## amorphous InGaZnO4 with 6.9 OH per nm², reaction BuSH → SBu* + H* (by S-H scission; BuSH = butanethiol), 1.16 nm² cell
ωB97M-V//r2SCAN+rVV10 results
remark: r2SCAN+rVV10 missed its lab check on barriers; a lower path may exist; one patch of a glass that a learned potential made; the slab has a lower form
activation energy from the adsorbed state: 0.62 eV
ΔE$_{TS}$ (vs. separated reactants): -0.33 eV